Relaxed structures from a DFT study of these cases, among others:
- the reaction 1/2 Cl2(g) → Cl(surface) on initially bare GaN(10-10), after adsorbing 2.0 Cl per nm²
- the reaction Cl(g) → Cl(surface) on initially bare GaN(10-10), after adsorbing 2.0 Cl per nm²
- the reaction HCl(g) → Cl(surface) + 1/2 H2(g) on initially bare GaN(10-10), after adsorbing 2.0 Cl per nm²
- the reaction 1/2 Cl2(g) → Cl(surface) on initially bare GaN(10-10), after adsorbing 4.1 Cl per nm²
- the reaction Cl(g) → Cl(surface) on initially bare GaN(10-10), after adsorbing 4.1 Cl per nm²
- the reaction HCl(g) → Cl(surface) + 1/2 H2(g) on initially bare GaN(10-10), after adsorbing 4.1 Cl per nm²
- the removal of one surface atom as GaCl3(g) on initially bare GaN(10-10), after adsorbing 4.1 Cl per nm²
- the reaction 1/2 Cl2(g) → Cl(surface) on initially bare GaN(10-10), after adsorbing 6.1 Cl per nm²

They can include metastable forms and reference structures, such as a clean host or a free molecule. Learned potentials proposed many of the starting structures, and made any amorphous part.

The surface at one coverage (Cl12Ga48N48), relaxed in r2SCAN+rVV10 with the first 48 atoms held:
108
Lattice="10.8451 0 0 -4.9375 9.0948 0 0 0 29" pbc="T T F"
N 8.517 0.959 2
N 0.464 2.475 2
N 3.256 3.991 2
N 6.048 5.507 2
N -2.005 7.022 2
N 0.787 8.538 2
Ga 1.319 0.9 2.248
Ga 4.111 2.416 2.248
Ga 6.903 3.932 2.249
Ga -1.15 5.448 2.248
Ga 1.642 6.963 2.248
Ga 4.434 8.479 2.248
Ga 6.825 0.746 2.797
Ga -1.228 2.262 2.797
Ga 1.564 3.777 2.797
Ga 4.356 5.293 2.797
Ga -3.697 6.809 2.797
Ga -0.904 8.325 2.797
N 3.105 0.939 2.881
N 5.897 2.455 2.882
N -2.155 3.97 2.882
N 0.637 5.486 2.881
N 3.429 7.002 2.881
N -4.624 8.518 2.881
N 7.118 0.207 4.729
N -0.935 1.723 4.729
N 1.857 3.238 4.729
N 4.649 4.754 4.729
N -3.404 6.27 4.729
N -0.612 7.786 4.729
Ga -0.011 0.02 4.779
Ga 2.781 1.536 4.779
Ga 5.574 3.052 4.779
Ga -2.48 4.567 4.779
Ga 0.313 6.083 4.779
Ga 3.105 7.599 4.779
N 1.699 0.199 5.649
Ga 8.215 1.515 5.622
N 4.491 1.715 5.649
Ga 0.163 3.03 5.622
N 7.283 3.232 5.65
Ga 2.955 4.546 5.622
N -0.77 4.747 5.649
Ga 5.747 6.062 5.622
N 2.023 6.262 5.649
Ga -2.306 7.577 5.622
N 4.815 7.778 5.649
Ga 0.486 9.093 5.622
N 0.523 2.491 7.447
N 6.107 5.523 7.447
N 0.847 8.554 7.447
Ga 1.418 0.766 7.521
N 8.526 0.963 7.462
Ga 4.119 2.246 7.529
Ga 7.002 3.798 7.521
N 3.265 3.994 7.461
Ga -1.142 5.278 7.529
Ga 1.741 6.829 7.521
N -1.996 7.026 7.462
Ga 4.442 8.309 7.529
Ga 6.797 0.842 8.301
Ga -1.158 2.258 8.348
Ga 1.536 3.873 8.301
Ga 4.426 5.29 8.348
Ga -3.725 6.905 8.301
Ga -0.834 8.321 8.348
N 5.823 2.515 8.43
N 0.562 5.547 8.43
N 6.146 8.578 8.43
N 3.089 0.879 8.458
N 8.673 3.911 8.458
N 3.412 6.943 8.458
Ga 10.656 0.214 10.205
N -0.874 2.005 10.24
Ga 5.395 3.246 10.204
N 4.71 5.036 10.239
Ga 0.135 6.277 10.204
N -0.55 8.068 10.24
Cl 7.471 0.293 10.347
Cl 2.21 3.325 10.347
Cl -3.051 6.357 10.347
Ga 3.071 0.491 10.471
Ga 8.655 3.523 10.471
Ga 3.395 6.554 10.471
N 4.57 1.682 11.132
N -0.691 4.713 11.132
N 4.893 7.744 11.132
N 1.348 0.47 11.357
N 6.933 3.503 11.357
N 1.672 6.533 11.356
N 5.401 1.155 11.852
Ga 0.394 2.182 11.914
N 0.141 4.186 11.852
Ga 5.978 5.214 11.915
N 5.725 7.218 11.852
Ga 0.719 8.246 11.913
Ga 6.964 2.144 12.804
Ga 1.703 5.175 12.804
Ga -3.558 8.206 12.804
Cl 9.277 2.22 13.346
Cl 4.017 5.25 13.345
Cl -1.245 8.282 13.345
Cl 1.967 2.773 13.513
Cl 7.552 5.804 13.514
Cl 2.292 8.836 13.512
Cl 6.019 2.818 14.599
Cl 0.758 5.851 14.599
Cl -4.505 8.882 14.598

The surface at one coverage (Cl12Ga48N48), relaxed in r2SCAN+rVV10 with the first 48 atoms held:
108
Lattice="10.8451 0 0 -4.9375 9.0948 0 0 0 29" pbc="T T F"
N 8.517 0.959 2
N 0.464 2.475 2
N 3.256 3.991 2
N 6.048 5.507 2
N -2.005 7.022 2
N 0.787 8.538 2
Ga 1.319 0.9 2.248
Ga 4.111 2.416 2.248
Ga 6.903 3.932 2.249
Ga -1.15 5.448 2.248
Ga 1.642 6.963 2.248
Ga 4.434 8.479 2.248
Ga 6.825 0.746 2.797
Ga -1.228 2.262 2.797
Ga 1.564 3.777 2.797
Ga 4.356 5.293 2.797
Ga -3.697 6.809 2.797
Ga -0.904 8.325 2.797
N 3.105 0.939 2.881
N 5.897 2.455 2.882
N -2.155 3.97 2.882
N 0.637 5.486 2.881
N 3.429 7.002 2.881
N -4.624 8.518 2.881
N 7.118 0.207 4.729
N -0.935 1.723 4.729
N 1.857 3.238 4.729
N 4.649 4.754 4.729
N -3.404 6.27 4.729
N -0.612 7.786 4.729
Ga -0.011 0.02 4.779
Ga 2.781 1.536 4.779
Ga 5.574 3.052 4.779
Ga -2.48 4.567 4.779
Ga 0.313 6.083 4.779
Ga 3.105 7.599 4.779
N 1.699 0.199 5.649
Ga 8.215 1.515 5.622
N 4.491 1.715 5.649
Ga 0.163 3.03 5.622
N 7.283 3.232 5.65
Ga 2.955 4.546 5.622
N -0.77 4.747 5.649
Ga 5.747 6.062 5.622
N 2.023 6.262 5.649
Ga -2.306 7.577 5.622
N 4.815 7.778 5.649
Ga 0.486 9.093 5.622
N -1.941 7.022 7.438
N 0.76 8.496 7.418
Ga 1.404 0.762 7.539
N 8.525 0.981 7.455
Ga 4.212 2.276 7.547
N 0.448 2.471 7.481
Ga 6.958 3.772 7.536
N 3.259 4.001 7.475
Ga -1.081 5.295 7.498
N 6.031 5.491 7.473
Ga 1.681 6.818 7.51
Ga 4.547 8.395 7.497
Ga 4.284 5.414 8.211
Ga 6.783 0.727 8.261
Ga -3.619 6.768 8.309
N 3.123 0.946 8.443
Ga 9.567 2.343 8.358
Ga 1.571 3.76 8.4
N 0.626 5.451 8.427
N 3.406 7.109 8.447
Ga -0.881 8.324 8.447
N -4.6 8.482 8.385
N 5.903 2.462 8.46
N 8.636 4.048 8.483
N 6.834 0.318 10.107
N 1.932 3.011 10.139
N 4.609 4.851 10.127
Ga 0.134 5.928 10.238
N -3.427 6.519 10.184
N -0.538 7.757 10.238
Ga 3.023 7.962 10.191
Ga -4.39 8.276 10.31
Ga 2.913 1.351 10.352
Cl 9.749 1.599 10.418
Ga 8.178 4.675 10.38
Ga 6.203 2.177 10.454
N 1.118 3.535 10.993
N 5.208 5.078 11.028
N 1.838 0.086 11.319
N 7.134 3.469 11.337
Cl 2.117 6.179 11.285
N 4.558 1.598 11.383
N -1.184 5.296 11.441
Ga -2.05 7.257 11.392
Ga 0.45 8.886 11.463
Cl 4.711 7.786 11.65
N 0.858 3.039 12.143
Ga 1.167 1.162 12.739
Ga -0.331 4.417 12.898
Ga 4.267 2.435 13.056
Ga 7.187 3.86 13.124
Cl 1.94 8.874 13.092
Cl 3.749 4.508 13.263
Cl -1.1 7.874 13.315
Cl 6.998 5.927 13.7
Cl 10.629 0.31 14.13
Cl 9.075 3.141 14.132
Cl 2.74 1.567 14.429
Cl 5.984 2.52 14.543
Cl 0.721 5.373 14.494
